Zn5Se3Te2 (space group C2/m), fixed Sn5Se3Te2 cell by PBEsol → computed energy band gap 0.5 eV
K2HfCl2I4 (space group C2/m) by GW (G0W0@PBEsol) → computed energy band gap 4.1 eV
cubic TiS2 by HSE06 → computed energy band gap 0.2 eV [experiment: TiS2 (1T, P-3m1): band gap 0.17 eV]
Ga2BP3 (space group P3m1), ε = +2.4% along [0001], all other strain components zero by B3LYP → computed energy band gap 2.1 eV
Li2H4O2BrI (space group Pmm2), +1% uniaxial strain along [001], other dimensions held by HSE06 → computed energy band gap 4.9 eV
LiNbO3-type ZnTiO3 (space group R3c), -4.5% uniaxial strain along [0001] by TPSSh → computed energy band gap 3.9 eV [experiment: unstrained ZnTiO3 (R-3): band gap 3.06 eV]
NiWS4 (space group P2/c) by PBEsol → computed energy band gap 0.0 eV
KRbLiVTe4 (space group I-4) by r2SCANh → computed energy band gap 1.4 eV
Sn2Si3C3 (space group Pm), ε_biax = +1% in the (100) plane, all other strains zero by HSE06 → computed energy band gap 0.0 eV
Ru2Al3 (space group P-3m1) by MVS → computed energy band gap 0.0 eV
BaBi2ZrO6 (space group R-3), under 3 GPa pressure by M11-L → computed energy band gap 2.9 eV
Zn2SiO4 phase III by HSE06 → computed energy band gap 4.7 eV [experiment: Zn2SiO4 (willemite, R-3): band gap 5.4 eV]
BeZnGeSiAs4 (space group I-4) by r2SCAN → computed energy band gap 1.0 eV
SnSiO4 (space group I-4), -3.6% uniaxial strain along [100], other dimensions held by HSE06 → computed energy band gap 5.2 eV
ZnBi2F8 (space group C2/m) by B1WC → computed energy band gap 6.0 eV
Ca2AgO6I (space group R3), +1.5% axial strain in the [1-100] direction by GW (G0W0@HSE06) → computed energy band gap 3.9 eV
CrB-type VB, +2.4% isotropic strain within the (100) plane by LDA → computed energy band gap 0.0 eV [experiment: unstrained VB (Cmcm): band gap 0 eV (metallic, no gap)]
CaPb3Se4 (space group Cmmm) by DD-RSH-CAM+SOC → computed energy band gap 0.3 eV
Sn2CAs4 (space group Aea2) by PBEsol → computed energy band gap 0.0 eV
CdPbF6 (space group R-3) by HSE06 → computed energy band gap 3.8 eV
CdSnZn2Te4 (space group I-4), -0.75% axial strain in the [001] direction by LDA → computed energy band gap 0.2 eV
Al3P2As (space group I-4m2), +0.5% biaxial strain in the (110) plane by HSE06@PBE → computed energy band gap 2.1 eV
TaNbCN (space group P-3m1), fixed TaMoCN cell by PBEsol → computed energy band gap 0.0 eV
VRuPt2 (space group P4/mmm) by optB88-vdW → computed energy band gap 0.0 eV